When MoCl5 adsorbed on a full inhibitor layer of (dimethylamino)trimethylsilane (bound by SiMe3(NMe2) → SiC5H14N* + ½ H2; 1.9 per nm²) on bare Ru(0001) (1.57 nm² cell) is calculated with r2SCAN+rVV10 (remark: the inhibitors move aside, over an unknown barrier), the minimum Cl(molecule)–Ru(surface) distance is 2.41 Å, the minimum Mo(molecule)–Ru(surface) distance is 2.49 Å, the vertical distance of the precursor's Mo above the undisturbed layer's highest heavy atom is -2.4 Å and the net Bader charge on the adsorbed molecule is -1.38 e.